| Crystal | Space group | Functional | Result |
|---|---|---|---|
| RuPt | P4/mmm | PET-OMAD-S (machine-learned potential) | G_VRH 162.6 GPa; Young's modulus (Voigt–Reuss–Hill average) 413.4 GPa; maximum phonon frequency at Γ (simulation cell) 206.5 cm^-1; ΔH_mix from the Fm-3m end members Pt and Ru 23.59 meV per atom; Hill-averaged Poisson ratio 0.271; aggregate compressional wave velocity VP 5.454 km s⁻¹ |
| CaMg5As4 | P-3m1 | PET-OMAD-S (machine-learned potential) | G_VRH 29.28 GPa; Young's modulus (Voigt–Reuss–Hill average) 73.97 GPa; elastic tensor component C11 97.77 GPa; elastic tensor component C12 41.99 GPa; elastic tensor component C13 27.35 GPa; elastic tensor component C33 83.37 GPa |